the Bethe-Salpeter equation for an X-ray absorption spectrum (on r2SCAN's bands) predicts that NaGa(BO3)F (P-6) has a cross-section at the first peak of the F K edge by the Bethe-Salpeter equation of 1.37 Mb.
the Bethe-Salpeter equation for an X-ray absorption spectrum (on r2SCAN's bands) gives ClF (I4mm) a cross-section at the first peak of the F K edge by the Bethe-Salpeter equation of 4.11 Mb.
the Bethe-Salpeter equation for an X-ray absorption spectrum (on r2SCAN's bands) predicts that NO2F (Cc) has a cross-section at the first peak of the F K edge by the Bethe-Salpeter equation of 4.07 Mb.
the Bethe-Salpeter equation for an X-ray absorption spectrum (on r2SCAN's bands) predicts that OF2 (Aea2) has a cross-section at the first peak of the F K edge by the Bethe-Salpeter equation of 5.36 Mb.